Calculated properties

SrCuSi (Immm) / DFT (r2SCAN) / heat of formation: -0.35 eV per atom